Ti-V-Pd compound TiVPd10 (space group C2/m) / r²SCAN / avg. NN distance at the Ti site (12 neighbors): 2.736 Å
Ti-Au-Ag compound TiAu2Ag6 (space group C2/m) / GGA-PBEsol / avg. NN distance at the Ti site (12 neighbors): 2.845 Å
Ti-Co compound TiCo2 (space group C2/m) / GGA-PBEsol / avg. NN distance at the Ti site (12 neighbors): 2.564 Å
Ti-Pd-Au compound Ti2Pd3Au4 (space group C2/m) / r²SCAN / avg. NN distance at the Ti site (12 neighbors): 2.820 Å
Ti-Ni compound TiNi3 (space group P21/m) / r²SCAN / avg. NN distance at the Ti site (12 neighbors): 2.539 Å
Ti3Pt5 (space group P2/m) / r²SCAN / avg. NN distance at the Ti site (12 neighbors): 2.787 Å
Sc6ZrTiO2 (space group Cm) / r²SCAN / avg. NN distance at the Ti site (12 neighbors): 3.220 Å